According to PBEsol, AuSc4Se3 (space group #13) (remark: without LO-TO splitting) has a highest phonon wavenumber at q = 0 (without LO–TO splitting) of 242 1/cm.
At the PBEsol level, Sc2AsS (space group #166) (remark: without LO-TO splitting) shows a highest phonon wavenumber at q = 0 (without LO–TO splitting) of 307 1/cm.
At the PET-OMat-S (machine-learned potential) level, Zn5Pd6Hf (space group #65) (remark: without LO-TO splitting) shows a highest phonon wavenumber at q = 0 (without LO–TO splitting) of 186 1/cm.
According to PBEsol, Sc2Y2La (space group #127) (remark: without LO-TO splitting) has a highest phonon wavenumber at q = 0 (without LO–TO splitting) of 232 1/cm.
According to EAM (force field), FeTi2 (space group #139) (remark: doubtful: it relaxed to a cell whose proportions differ from the given one's by over 8%; without LO-TO splitting) has a highest phonon wavenumber at q = 0 (without LO–TO splitting) of 297 1/cm.
At the PBEsol level, Zn5Zr2Sc (space group #139) (remark: without LO-TO splitting) shows a highest phonon wavenumber at q = 0 (without LO–TO splitting) of 272 1/cm.
According to vdW-DF2, ZrCoGe (space group P4/nmm) (remark: without LO-TO splitting) has a highest phonon wavenumber at q = 0 (without LO–TO splitting) of 249 1/cm.
According to PBEsol, TiTl2LiCl6 (space group #164) (remark: without LO-TO splitting) has a highest phonon wavenumber at q = 0 (without LO–TO splitting) of 388 1/cm.
At the PBEsol level, Co2VSi3 (space group #160) (remark: without LO-TO splitting) shows a highest phonon wavenumber at q = 0 (without LO–TO splitting) of 378 1/cm.
According to PET-OMAD-S+D3(BJ) (machine-learned potential), Cd2Rb2SSe2 (space group #12) (remark: without LO-TO splitting) has a highest phonon wavenumber at q = 0 (without LO–TO splitting) of 363 1/cm.
At the EAM (force field) level, Ta8Ti (space group #139) (remark: without LO-TO splitting) shows a highest phonon wavenumber at q = 0 (without LO–TO splitting) of 221 1/cm.
According to PBEsol, Ni3PdCo4 (space group #12) (remark: without LO-TO splitting) has a highest phonon wavenumber at q = 0 (without LO–TO splitting) of 316 1/cm.
At the PBEsol level, WSb2S (space group #12) (remark: without LO-TO splitting) shows a highest phonon wavenumber at q = 0 (without LO–TO splitting) of 427 1/cm.
According to rev-vdW-DF2, Ga3InSe3S (space group #6) (remark: without LO-TO splitting) has a highest phonon wavenumber at q = 0 (without LO–TO splitting) of 300 1/cm.
At the PBEsol level, Pd6La2P (space group #166) (remark: without LO-TO splitting) shows a highest phonon wavenumber at q = 0 (without LO–TO splitting) of 353 1/cm.
At the PBEsol level, NbZnF6 (space group #148) (remark: without LO-TO splitting) shows a highest phonon wavenumber at q = 0 (without LO–TO splitting) of 606 1/cm.
At the PET-OMat-S (machine-learned potential) level, Fe2Mg (space group #194) (remark: without LO-TO splitting) shows a highest phonon wavenumber at q = 0 (without LO–TO splitting) of 299 1/cm.
According to PET-OMat-S (machine-learned potential), Pb5SSe2Te2 (space group #71) (remark: without LO-TO splitting) has a highest phonon wavenumber at q = 0 (without LO–TO splitting) of 172 1/cm.
At the PBEsol level, AlGaPtSc (space group #36) (remark: without LO-TO splitting) shows a highest phonon wavenumber at q = 0 (without LO–TO splitting) of 335 1/cm.
At the MEAM (force field) level, CoNi5 (space group P-6m2) (remark: without LO-TO splitting) shows a highest phonon wavenumber at q = 0 (without LO–TO splitting) of 305 1/cm.
At the PET-OMat-S (machine-learned potential) level, Sn2Nb2ZrHf (space group #107) (remark: without LO-TO splitting) shows a highest phonon wavenumber at q = 0 (without LO–TO splitting) of 230 1/cm.
According to PET-OMat-S (machine-learned potential), NbW8 (space group I4/mmm) (remark: without LO-TO splitting) has a highest phonon wavenumber at q = 0 (without LO–TO splitting) of 247 1/cm.
According to PBEsol, Sn2PbS2Se (space group #36) (remark: without LO-TO splitting) has a highest phonon wavenumber at q = 0 (without LO–TO splitting) of 192 1/cm.
According to PET-OMat-S (machine-learned potential), Cd2BaCs2Te4 (space group #12) (remark: without LO-TO splitting) has a highest phonon wavenumber at q = 0 (without LO–TO splitting) of 151 1/cm.